Simulation summary

## TaNbO5 [Cc], (010) surface, ending in 2 O over O
r2SCAN results
surface energy σ: 0.63 J/m2

## Ba2H6Ru [Fm-3m, #225], (110) face, top layer 2 H, then Ba2RuH2, from the bulk band edges
HSE06 results
electron affinity: 1.33 eV